At the r²SCAN level, trigonal CrIrGa [P3m1] shows a computed band gap of 0.00 eV.
According to r²SCAN, orthorhombic Lu₅BiSe₄ [Immm] (on the lattice of Sc5BiSe4) has a computed band gap of 0.00 eV.